DFT (PBEsol) run on Sc2Te3 [C2/c, No. 15] finished: calculated energy band gap = 0.00 eV
DFT (r2SCAN) run on GaBiO3 [Pnma, No. 62] finished: mh* (harmonic average over directions) = 1.235 m0
DFT (PBEsol) run on Al5Ni2Pt2Rh [P4/mmm, No. 123] finished: bulk modulus K = 191 GPa
SCAN+rVV10 run on ZrSn3S7Se [P1], neutral Se interstitial, 24-atom cell, from the pure elements (remark: doubtful: it includes the strain energy of another functional's geometry) finished: defect formation energy = 1.04 eV
hybrid DFT (HSE06) run on AgAuCa6 [I4/mmm, No. 139] finished: mean density of states in a window of roughly ±0.2 eV centred on EF = 0.779 states/eV per atom
DFT (PBEsol) run on MgZr2 [C2/m], (10-11) surface, 13.7 Å film finished: mean density of states in a window of roughly ±0.2 eV centred on EF = 0.915 states/eV per atom
DFT (PBEsol) run on RuRhAlSi [F-43m] finished: mean density of states in a window of roughly ±0.2 eV centred on EF = 0.300 states/eV per atom, Fermi-surface average of vF = 4.014 10⁵ m/s, Hill shear modulus = 101.5 GPa, VRH-averaged elastic modulus E = 267.2 GPa, elastic modulus C11 = 390.5 GPa, elastic modulus C12 = 167.2 GPa
HISS run on ZnAgHf, film, in (11-20) orientation,, approx. thickness 9 Å, Au instead of the outermost Ag finished: E_vac − EF = 4.73 eV